Calculated properties

Q: What does r2SCAN give for an O atom (neighbours Ga at 1.83 Å (which has 4 O), Ga at 1.84 Å (4 O), In at 2.25 Å (6 O); 2.84 Å from the defect) at interstitial H (charge -1; as H on metal; nearest metals In at 1.7 Å, Zn at 2.5 Å, Ga at 2.7 Å, Ga at 2.7 Å and Ga at 3.6 Å) in amorphous InGaZnO4 (cooled at 3 K/ps) (remark: not checked against measurements; a learned potential made the glass; usually not the lowest form at this charge; includes a lasting rearrangement of the glass; without the cell's charged background, about 0.2 eV higher per unit of positive charge; with the core hole its sign may differ)?
A: The initial-state O 1s binding energy relative to the average for oxygen in the defect-free film is -0.69 eV and the initial-state O 1s core-level binding energy shift relative to the same atom in the defect-free structure is -1.13 eV.